First-principles data

r2SCAN gives SrGaH5 in Pnma a heat of formation of -0.30 eV per atom.